DFT results

Task: estimate the DFT (PBEsol) result for the (11-20) surface of Pb3CdS4 [R-3m] (10.2 Å film).
Answer: E_vac − E_CBM 4.11 eV

Q: What does HSE06 hybrid DFT give for the (11-20) surface of CdSiCS [P3m1] (10.0 Å film)?
A: The E_vac − E_CBM is 3.56 eV.

Task: estimate the SCAN result for a sheet of Ge2SSe [P21/m] (2 layers).
Answer: E_vac − E_CBM 3.49 eV

Task: estimate the rev-vdW-DF2 result for a freestanding sheet of 3R-MoSe2 (layer count 2) (remark: doubtful).
Answer: E_vac − E_CBM 4.14 eV

Q: What does DFT (PBEsol) give for a (0 1 0)-oriented surface of Al3NPAs [#44] (3.7-Å-thick slab)?
A: The E_vac − E_CBM is 3.84 eV.

Task: estimate the r2SCAN+D4 result for a (1 0 0)-oriented surface of CdKSb [#129] (11.9-Å-thick slab).
Answer: E_vac − E_CBM 2.96 eV

Q: What does DFT-LDA give for a (11-20)-oriented surface of ZnCdSe2 [#156] (6.2-Å-thick slab)?
A: The E_vac − E_CBM is 3.98 eV.

Q: What does DFT (PBE) give for a (1 0 0)-oriented surface of InSc4N5 [#87] (10.8-Å-thick slab)?
A: The E_vac − E_CBM is 2.70 eV.

Task: estimate the DFT (PBEsol) result for a (0 1 0)-oriented surface of BaNCSCl [#11] (11.4-Å-thick slab).
Answer: E_vac − E_CBM 1.70 eV

Task: estimate the rev-vdW-DF2 result for a freestanding sheet of PtP2SnSe6 [#5] (layer count 2).
Answer: E_vac − E_CBM 4.75 eV

Task: estimate the revPBE result for a (100) film of GaAlO3 (about 12 Å thick (on the ordered crystal's own axes)).
Answer: E_vac − E_CBM 3.59 eV

Q: What does DFT-LDA give for a (11-20)-oriented surface of SnSi3 [#160] (H-terminated 4.1 Å slab)?
A: The E_vac − E_CBM is 3.29 eV.

Task: estimate the PBE0@PBE result for a (1 0 0)-oriented surface of matlockite-type BaFCl (8.7-Å-thick slab).
Answer: E_vac − E_CBM 0.69 eV

Q: What does DFT (PBEsol) give for a (1 1 0)-oriented surface of VLaN2F2 [#74] (8.0-Å-thick slab)?
A: The E_vac − E_CBM is 3.97 eV.

Q: What does PBE+D3(BJ) give for a sheet of Bi2Sb4Se2Te7 [C2/m] (2 layers)?
A: The E_vac − E_CBM is 4.44 eV.

Task: estimate the SCAN result for a (1 0 0)-oriented surface of RbGeCl3 [#11] (5.5-Å-thick slab).
Answer: E_vac − E_CBM 2.33 eV

Task: estimate the HSEsol result for the (11-20) surface of CdZnTe2 [P3m1] (9.0 Å film).
Answer: E_vac − E_CBM 3.54 eV

Q: What does HSE06@PBE give for a (1 1 1)-oriented surface of Si (H-terminated 12.6 Å slab)?
A: The E_vac − E_CBM is 3.51 eV.

Task: estimate the PBE+D4 result for a freestanding sheet of BiSbSeTe2 [#12] (1 monolayer).
Answer: E_vac − E_CBM 4.37 eV

Q: What does DFT (PBE) give for a (1 0 0)-oriented surface of Al2GaIn2Sb5 [#44] (6.8-Å-thick slab)?
A: The E_vac − E_CBM is 4.49 eV.

Q: What does PBE+D3 give for a (1 0 0)-oriented surface of Al3PAs2 [#119] (7.9-Å-thick slab)?
A: The E_vac − E_CBM is 4.31 eV.

Q: What does PBE0@PBE give for a (0001)-oriented surface of beta-Si3N4 (4.4-Å-thick slab)?
A: The E_vac − E_CBM is 3.79 eV.
When Si3N4 (amorphous) is measured, the electron affinity is 2 eV.

Q: What does DFT (PBEsol) give for a (1 0 0)-oriented surface of orthorhombic ScLaO3 [#62] (8.7-Å-thick slab)?
A: The E_vac − E_CBM is 2.11 eV.

Q: What does DFT-LDA give for a (11-20)-oriented surface of Al3GaInAs5 [#160] (4.1-Å-thick slab)?
A: The E_vac − E_CBM is 3.91 eV.